{"formula": "AuPd2Ca4", "sg": "R-3m", "case": "neutral Au_Pd, 28 atoms per supercell, pure elements as reference", "xc": "DFT (PBEsol)", "formation energy E_f [eV]": -0.24}
{"formula": "ZnPo", "sg": "F-43m", "case": "neutral V_Po, 32-atom simulation cell, Po-rich chemical potentials", "xc": "r2SCAN meta-GGA", "formation energy E_f [eV]": 3.26}
{"formula": "AlV2N", "sg": "R-3m", "case": "neutral Vac_Al, 28 atoms per supercell, pure elements as reference", "xc": "DFT (PBEsol)", "formation energy E_f [eV]": 2.32}
{"formula": "Ga6InAs7", "sg": "Cm", "case": "neutral V_Ga (site 5 of 6), 42 atoms per supercell, pure elements as reference", "xc": "vdW-DF2", "remark": "doubtful: it includes the strain energy of another functional's geometry", "formation energy E_f [eV]": 1.96}
{"formula": "Ni4PtCoFe6", "sg": "Cm", "case": "neutral Pt_Ni (site 3 of 4), 36 atoms per supercell, pure elements as reference", "xc": "r2SCAN meta-GGA", "formation energy E_f [eV]": -0.52}
{"formula": "ordered Hg0.6Zn0.4Se0.2Te0.8", "sg": "Imm2", "case": "neutral Se_Te (site 4 of 4), 30 atoms per supercell, pure elements as reference", "xc": "HSE06 hybrid DFT", "remark": "doubtful: it includes the strain energy of another functional's geometry", "formation energy E_f [eV]": -0.22}
{"formula": "V7Ta3Ge6", "sg": "P-62m", "case": "neutral Ta_V (5-fold site), 32 atoms per supercell, pure elements as reference", "xc": "AM05", "remark": "doubtful: it includes the strain energy of another functional's geometry", "formation energy E_f [eV]": -0.20}
{"formula": "Cd5S2Se3", "sg": "Cm", "case": "neutral S vacancy (site 2 of 2), 30-atom cell, from the pure elements", "xc": "r2SCAN meta-GGA", "formation energy E_f [eV]": 3.11}
{"formula": "HfWTi3C5", "sg": "R3m", "case": "neutral Ti vacancy (site 3 of 3), 40-atom cell, from the pure elements", "xc": "TM", "remark": "doubtful: it includes the strain energy of another functional's geometry", "formation energy E_f [eV]": 9.34}
{"formula": "Ga9Ag3Sr", "sg": "P-1", "case": "neutral V_Ga (5-fold site), 26 atoms per supercell, pure elements as reference", "xc": "PET-OMat-S (machine-learned potential)", "remark": "doubtful: a label or description may not fit the structure that was computed", "formation energy E_f [eV]": 0.36}
{"formula": "Tl2PbHfSe4", "sg": "C2/c", "case": "neutral Hf interstitial, 32-atom cell, from the pure elements", "xc": "rev-vdW-DF2", "remark": "doubtful: it includes the strain energy of another functional's geometry", "formation energy E_f [eV]": 2.41}
{"formula": "ordered Ga1.5Al1.5N2As", "sg": "P3m1", "case": "neutral V_As (next to 3 Al and 1 Ga), 36 atoms per supercell, pure elements as reference", "xc": "PET-OMat-S (machine-learned potential)", "formation energy E_f [eV]": -0.84}
{"formula": "ordered InP0.5As0.25Sb0.25", "sg": "Cm", "case": "neutral Cu_i, 32 atoms per supercell, pure elements as reference", "xc": "DFT-LDA", "remark": "doubtful: it includes the strain energy of another functional's geometry", "formation energy E_f [eV]": 1.30}
{"formula": "Ti3MoAl2", "sg": "P-3m1", "case": "neutral Ti-on-Mo antisite, 54-atom cell, from the pure elements", "xc": "DFT (PBEsol)", "formation energy E_f [eV]": 0.76}
{"formula": "Sn2Sc6O", "sg": "P-3m1", "case": "neutral H_i, 27 atoms per supercell, pure elements as reference", "xc": "AM05", "remark": "doubtful: it includes the strain energy of another functional's geometry", "formation energy E_f [eV]": -0.83}
{"formula": "ZrTi4S10", "sg": "P-3m1", "case": "neutral Zr interstitial, 45-atom cell, from the pure elements", "xc": "r²SCAN+D3(BJ)", "remark": "doubtful: the cell, or its vacuum, may be too small for this result", "formation energy E_f [eV]": -3.20}
{"formula": "ordered In0.5Ga0.25Al0.25As", "sg": "R3m", "case": "neutral V_As (next to 3 Al and 1 Ga), 32 atoms per supercell, pure elements as reference", "xc": "LAK", "remark": "doubtful: it includes the strain energy of another functional's geometry", "formation energy E_f [eV]": 4.09}
{"formula": "HgCu2O4", "sg": "I4_1/amd", "case": "neutral V_Hg, 28 atoms per supercell, pure elements as reference", "xc": "r2SCAN meta-GGA", "formation energy E_f [eV]": 3.39}
{"formula": "Mg3Pd4Al2", "sg": "P-3m1", "case": "neutral Mg-on-Al antisite, 36-atom cell, from the pure elements", "xc": "DFT (PBEsol)", "formation energy E_f [eV]": 0.43}
{"formula": "Cu11Sb3", "sg": "Pm", "case": "neutral Sb-on-Cu antisite (site 1 of 11), 28-atom cell, Cu-rich", "xc": "r²SCAN+SOC", "remark": "doubtful: it includes the strain energy of another functional's geometry", "formation energy E_f [eV]": 1.58}
{"formula": "LuScTa2O8", "sg": "P2", "case": "neutral Ta vacancy (site 1 of 2), 24-atom cell, from the pure elements", "xc": "MACE-MPA-0+D3(BJ) (machine-learned potential)", "formation energy E_f [eV]": 15.82}
{"formula": "In3GaP2As2", "sg": "P-4m2", "case": "neutral Ga-on-As antisite (site 3 of 3), 32-atom cell, from the pure elements", "xc": "r²SCAN+D3(BJ)-ATM", "formation energy E_f [eV]": 2.10}
{"formula": "Mg15Sb", "sg": "P-6m2", "case": "neutral V_Mg (site 2 of 5), 48-atom simulation cell, Sb-rich chemical potentials", "xc": "r²SCAN+SOC", "remark": "doubtful: it includes the strain energy of another functional's geometry", "formation energy E_f [eV]": 0.97}
{"formula": "Cs4Ag2PBi", "sg": "Amm2", "case": "neutral Ag_Bi, 32 atoms per supercell, pure elements as reference", "xc": "r2SCAN meta-GGA", "formation energy E_f [eV]": 2.63}